r2SCAN meta-GGA run on Nd2Cd6S9 [P31m, no. 157] finished: volume per atom = 26 Å^3/atom
r2SCAN meta-GGA run on MgZn2O3 (110) surface [Cmc21, no. 36] finished: surface formation energy = 1.3 J/m2
r2SCAN meta-GGA run on perovskite-type Sc3InB finished: net magnetic moment μ = 0.0 μB per atom
r2SCAN meta-GGA run on tetragonal indium sulfide finished: density = 4.50 g cm⁻³, energy relative to competing phases = -36 meV/atom, crystal binding energy relative to isolated atoms = 3.50 eV atom⁻¹ [measured: density = 4.61 g/cm³ (β), cohesive energy = 3.45 eV per atom (heats of formation)]
r2SCAN meta-GGA run on Gd3O3N [P-31m, no. 162] (remark: the magnetic order is undecided) finished: maximum on-site magnetic moment = 6.79 Bohr magnetons, saturation magnetisation μ_0M_s = 0.00 T, magnetic energy difference ΔE = E_other − EFM (lowest-energy other order) = -4 meV per magnetic atom
Boltzmann equation in r²SCAN+U run on Lu2BiGa3Mo2O12 [I41/acd, no. 142], temperature: 300 (remark: without scattering by spins) finished: average lattice thermal conductivity at 300 K (r2SCAN+U) = 3.35 W/(m K), r2SCAN+U BTE phonon thermal conductivity κph in the direction of poorest heat conduction at 300 K = 3.27 W/(m K), ratio of κph along the most conductive direction to that along the least conductive (300 K, Boltzmann equation, r²SCAN+U) = 1.08
r2SCAN meta-GGA run on cesium bromate [R3m, no. 160] finished: density = 4.30 g cm⁻³, crystal binding energy relative to isolated atoms = 2.80 eV atom⁻¹
r2SCAN meta-GGA run on HfPt2 [Fm-3m, no. 225] finished: net magnetic moment μ = 0.0 μB per atom
r2SCAN meta-GGA run on CsPbSb [P3m1] finished: formation energy = -0.5 eV atom⁻¹
r2SCAN meta-GGA run on yttrium sulfide (10-2) surface [C2/m, no. 12] finished: surface formation energy = 0.5 J/m2
r2SCAN meta-GGA run on GaO(OH) [R3m] finished: hydrostatic piezoelectric charge coefficient = 18.1 pC/N, lowest principal piezoelectric d coefficient (E ∥ polar axis) = 0.9 pC/N, highest piezoelectric charge constant in shear = 15.4 pC/N, maximum thickness-shear electromechanical coupling coefficient k² = 20.0 %
r²SCAN+rVV10 run on Nb2VPb5Te2 [P4/mmm, no. 123] finished: formation energy = -0.1 eV atom⁻¹
Boltzmann equation in the hybrid HSE06 run on NbBO4 [I41/amd, no. 141], temperature: 300 finished: mean phonon thermal conductivity at 300 K from Boltzmann transport with the HSE06 hybrid functional = 40.49 W/(m K), HSE06 lattice thermal conductivity along the least conductive direction at 300 K = 36.0 W/(m K), κL anisotropy (max/min) at 300 K from the HSE06 phonon BTE = 1.37, HSE06-BTE average phonon linewidth normalized by frequency at 300 K = 0.62 %, relative coherence contribution to the lattice thermal conductivity at 300 K (BTE, HSE06) = 1.27 %
r2SCAN meta-GGA run on BeSi2O5 [Pnma, no. 62] finished: bulk modulus = 204 GPa
r²SCAN+DMFT at 600 K with no U on the anions, paramagnetic, from the conductivity under 0.5 eV run on Hf2Ti2N5 [Cmcm, no. 63], double counting: following, bands: r2scan, kelvin: 600, wavelength: 5000 finished: ħω_p (DMFT, σ(ω) integrated from 0 to 0.5 eV) = 2.90 eV
r2SCAN meta-GGA run on Pt2ZnAlGeSi [Pnma] finished: plasma frequency anisotropy ωp,mid/ωp,max along the principal axes = 0.85, solar absorptance of a flat surface = 28 %, T_vis (daylight, 10 nm thick film) = 53 %, −Re(ε)/Im(ε) at a wavelength of 800 nm = 2.45, R(800 nm) = 86 %, difference in %R between polarizations (λ = 800 nm) = 4 points